* BaZrTe₆ (Amm2), neutral Zr self-interstitial (Zrᵢ), 32-atom supercell, referenced to the pure elements: PBE+D3(BJ) defect formation enthalpy ΔH_f -0.55 eV
* LaNi₂Si₂ (I4/mmm): SevenNet-0 (machine-learned potential) V/N 16.3 Å³/atom
* PdPb4 (Ccce): EAM (force field) V/N 28.9 Å³/atom
* CoNiSi₄ (P4/mmm): PBEsol V/N 12.6 Å³/atom
* CaCO (I4mm), (100) surface, 3.6 Å slab: PBEsol average nearest-neighbor distance ⟨d_NN⟩ 1.642 Å, vertical distance between the film's topmost and bottommost nuclei 2.087 Å, minimum nearest-neighbour distance 1.267 Å
* TaSe₂, neutral Ta vacancy defect (Vac_Ta) in a sheet, periodic cell with 36 atoms: PBE workfunction 5.42 eV
* IrPd (P4/mmm): MACE-MPA-0 (machine-learned potential) ΔH_mix from the Fm3̄m end members Pd and Ir 195.7 meV/atom
* BaPbSO₆ (F4̄3m), neutral S vacancy defect (Vac_S), periodic cell with 36 atoms: PBE average nearest-neighbor outward relaxation at the defect site 0.547 Å, maximum host-atom displacement 0.547 Å
* Co₂NiSi₆ (P3̄m1), (112̄0) surface, 3.8 Å slab: PBEsol workfunction 4.78 eV
* CdMgCl4 (C2/m), sheet, 5 layers: PBEsol+D3(BJ) ionization potential 7.93 eV
* bunsenite (NiO), neutral Ni vacancy defect (Vac_Ni), in the oxygen-rich limit, using a cell of 32 atoms: PBE (remark: doubtful) defect formation enthalpy ΔH_f -2.76 eV
* LaTaO₄ (C2/m), (110) surface, 7.7 Å slab: PBE γ_surf 0.38 J/m²